Computed values

H-terminated Si(100)-(2×1) (one H per dimer atom); HSE06 ΔSCF on r2SCAN+rVV10 geometries; E_B(Si 2p3/2) (interior site ~4 Å deep, E_vac = 0, calibrated to one experimental line) 103.91 eV